Formula	Symmetry	System	Theory	Remark	Result
sodium thallide	No. 63	r2SCAN-optimized geometry, lattice parameters a > b > c	LAK	-	areal ballistic conductance for transport normal to the (111) plane 0.457 ×10¹⁵ S/m²
amorphous gallium-zinc oxide (2:1 Ga:Zn)	-	O atom (bonded to 2 Ga and 2 Zn; 3.87 Å from the defect) at an O vacancy holding one H (charge +1; as H on metal; the missing O was bonded to 3 Ga; nearest metals Ga at 1.8 Å, Ga at 2.0 Å, Ga at 2.3 Å, Zn at 3.2 Å and Ga at 3.3 Å)	HSE06 on r2SCAN geometries	such values missed their lab check; a learned potential made the glass; the sign means little, as η is near 1	¹⁷O C_Q -2.45 MHz
hydroxylated α-cristobalite SiO₂(101) (single silanols, 4.9 OH/nm²)	-	C atom (bonded to 2 H, O and C; one of 5 alike) of intact adsorbed Nb(OEt)5, surface coverage 0.61 nm⁻²	PBEsol ΔSCF on r2SCAN+rVV10 geometries	its lab check passed, but had no case like this	BE(C 1s) relative to E_vac of the surface prior to adsorption (single-line experimental calibration) 291.44 eV
dissociative electron attachment to gas-phase SiOCl₂ yielding O⁻ and SiCl₂	-	-	ωB97M-V//ωB97X-D3(BJ)	not checked against measurements	0 K thermochemical threshold energy 3.88 eV
pristine Pt(111)	-	one impact of a neutral 6.8 eV Xe atom, 30° off-normal incidence, aimed along a line 1.34 Å from one top-layer Pt atom and 1.09 Å from another, substrate temperature 0 K, depths relative to the highest substrate atom, negative above it	r2SCAN molecular dynamics	one trajectory, not a mean	E_kin of the projectile at 122.4 fs 2.87 eV; E_kin of the projectile at 152.4 fs 3.19 eV; E_kin of the projectile at 210.3 fs 3.56 eV; E_kin of the projectile at 267.3 fs 3.51 eV; E_kin of the projectile at 296 fs 3.49 eV; E_kin of the projectile at 353.5 fs 3.45 eV
otherwise adsorbate-free Si(001)(2×1)	-	loss peak (mostly the Ge-H stretch of GeH bonded to three Si) in the infrared difference spectrum (after less before, reacting groups only, field normal to the surface, 20 cm-1 line width) of the step Cl* + H* → HCl(g) (at neighbouring atoms of two dimers in one row (Ge-Cl and Ge-H)), in-plane cell area of 2.4 nm²	r2SCAN+rVV10	the product may have lower forms	harmonic frequency ω 2107 cm-1
HfO₂/SiO₂/Si₀.₅Ge₀.₅(001) (channel strained to Si)	-	model's 2 Si atoms bonded to two Si, one Ge and one H in the Si0.5Ge0.5 in a stack	PBEsol on HSE06 geometries	atoms' shifts narrowly missed their lab check; one small model of the interface; the alloy is an ordered stand-in; the frozen core made Si's shifts 12% too large in test molecules	average initial-state silicon 2p core-level binding energy shift with respect to the mean line position within the Si₀.₅Ge₀.₅ -0.22 eV; lowest initial-state Si 2p BE shift with respect to the average line position in the Si₀.₅Ge₀.₅ interior -0.34 eV; maximum Si 2p BE shift in the initial-state approximation, referenced to the mean BE inside the Si₀.₅Ge₀.₅ -0.10 eV
anatase TiO₂ supercell of 8 formula units with 2 Ti replaced by B and 1 O vacancy	-	lowest-energy configuration found, relaxed to zero stress, space group P1, parent anatase axes with a ≤ b, single domain at 0 K and constant strain	DFT-LDA	the same calculation in r2SCAN+rVV10 missed its lab check; the anatase cell is probably only metastable	dielectric constant along a between fields of ±1 MV/cm 33.2; dielectric polarisation induced along a by a 1 MV cm⁻¹ field in the lower-permittivity sense 2.82 μC cm⁻²; capacitive energy density at an a-axis electric field of 1 MV/cm with the stiffer polarity 1.40 J/cm³; field-induced polarization along a at 1 MV/cm (softer sense) 2.88 μC cm⁻²; Wst (1 MV/cm, E ∥ a, softer sense) 1.43 J/cm³
amorphous Ta2O5	-	reaction Ta-O + HF → Ta-F + H-O of one molecule with one Ta-O bond, lowest found in a search over such bonds	r2SCAN on r2SCAN+rVV10 geometries	barely checked against measurements; a learned potential made the glass; probably about 0.2 eV too low, to judge by coupled cluster on molecules; the search is unsure in glasses with a metal; the molecule may have easier ways to react; the attacked bond doesn't fully break	TS energy (relative to the isolated molecule and bare glass) -0.20 eV
hydrogen interstitial in melt-quenched amorphous InGaZnO₄ (3 K/ps)	-	mean over samples	HISS	a learned potential made the glass; the activation energy is too high, to judge by measurements	minimax barrier for long-range diffusion starting at the lowest-energy site, charge state +1 1.39 eV
gas-phase BBr₃···SiH₃N(CH₃)₂ adduct formed prior to ligand exchange to BBr₂N(CH₃)₂ and SiH₃Br	-	total electron spin 0	r2SCAN-D4//ωB97X-D3(BJ)	not checked against measurements	relative enthalpy ΔH at 298 K (isolated reactants taken as zero) -99.7 kJ/mol
fluorinated (1̄11)-oriented slab of monoclinic HfO₂ with 18.3 × 10¹⁴ fluorine atoms per cm²	-	etch step *HfF4 + *O + HF(g) + H2O(g) → *HfF4-F + *O-H + H2O(g) (HF splitting its H-F bond over HfF4 and O, with H2O as the proton's relay), Hf site with initial d(Hf–O) = 1.96, 1.98, 2.22 Å and d(Hf–F) = 2.01, 2.05, 2.14, 2.34 Å, 1.31 nm² supercell	r2SCAN+rVV10	other bonds change too; the surface is metastable, as it has a lower form	equilibrium length of the newly formed Hf-F bond in the optimized product structure 1.95 angstrom; equilibrium length of the newly formed O-H bond in the optimized product structure 1.00 angstrom